Simulation summary

PBEsol run on ε-iron monosilicide, (111)-plane biaxial strain: -1% finished: cell volume per atom = 10.7 Å³ per atom